Simulation summary

With r2SCAN, we obtain for RbBaScSi3O9 [P21/c] a distance to the convex hull of 0.0 meV per atom, an atomisation energy per atom of 6.28 eV per atom and a ρ of 3.89 g/cm^3. Calculations on goosecreekite (CaAl2Si6O16·5H2O) with r2SCAN yield a distance to the convex hull of 6 meV per atom, an atomisation energy per atom of 5.36 eV per atom and a ρ of 2.22 g/cm^3. In the lab, it shows a density of 2.21 g/cm³ (goosecreekite). Calculations on orthorhombic La3N2Cl3 [Cmcm, No. 63] with r2SCAN+rVV10 yield a distance to the convex hull of 39 meV per atom, an atomisation energy per atom of 5.60 eV per atom and a ρ of 5.13 g/cm^3. With r2SCAN+rVV10, we obtain for trigonal ZrRb2As2S6 [P-3, No. 147] a distance to the convex hull of 0.0 meV per atom, an atomisation energy per atom of 4.01 eV per atom and a ρ of 3.40 g/cm^3.